DFT results

## CaLaTeSe [R3m]
rev-vdW-DF2 results
volume: 30.0 Å³/atom

## 33R-silicon carbide, under biaxial strain of +3% in the (0001) plane, other dimensions fixed
DFT-r2SCAN results
softest optical mode frequency at q = 0 (negative if unstable): 85.34 cm^-1
direction-averaged optical dielectric constant: 6.781
mean long-wavelength refractive index: 2.604
birefringence (ne − no): -0.007
experiment: unstrained SiC (6H, P63mc): refractive index 2.6 (visible range); unstrained SiC (phase not stated): electronic permittivity 6.7 (table mostly at 300 K); unstrained SiC (α (4H or 6H)): size of the birefringence 0.043 (single crystal, at 589 nm)

## hcp barium, relaxed from Cmcm
DFT (LDA) results
density of states N(E) averaged over approximately EF ± 0.2 eV: 1.432 states/eV per atom
structural energy difference ΔE relative to the bcc phase: 7.49 meV atom⁻¹

## NbTiSSe3 [P3m1]
GFN1-xTB (tight binding) results
remark: doubtful: it relaxed to a cell whose proportions differ from the given one's by over 8%
volume: 17.8 Å³/atom